First-principles data

- CdZnSi2Sb2P2 [C2, no. 5]: LDA E_form 0.0 eV atom⁻¹